Calculated properties

| Crystal | Case | Method | Remark | Result |
|---|---|---|---|---|
| isolated neutral O–Ar diatomic system | lowest-energy state found, zero impact parameter, as a function of c.m. collision energy | scalar-relativistic ωB97M-V | not checked against measurements | distance of closest approach (at 1000 eV) 0.3438 Å; distance of closest approach (at 3000 eV) 0.2098 Å |
| isolated neutral Mg–Hg diatomic system | lowest-energy state found, zero impact parameter, as a function of c.m. collision energy | scalar-relativistic PBE0 | not checked against measurements | distance of closest approach (at 1 eV) 2.303 Å; distance of closest approach (at 3 eV) 2.000 Å; distance of closest approach (at 10 eV) 1.653 Å; distance of closest approach (at 30 eV) 1.350 Å; distance of closest approach (at 100 eV) 1.052 Å; distance of closest approach (at 300 eV) 0.799 Å |
| an isolated pair of neutral Rb atoms | lowest electronic state found, head-on collision, by centre-of-mass energy | scalar-relativistic r2SCAN | not checked against measurements | distance of closest approach (at 1000 eV) 0.630 Å; distance of closest approach (at 3000 eV) 0.447 Å |
| isolated neutral Y–Bi diatomic system | lowest-energy state found, zero impact parameter, as a function of c.m. collision energy | scalar-relativistic LDA | not checked against measurements; lacks spin-orbit coupling, which matters here | distance of closest approach (at 1 eV) 2.091 Å; distance of closest approach (at 3 eV) 2.009 Å; distance of closest approach (at 10 eV) 1.827 Å; distance of closest approach (at 30 eV) 1.579 Å; distance of closest approach (at 100 eV) 1.269 Å |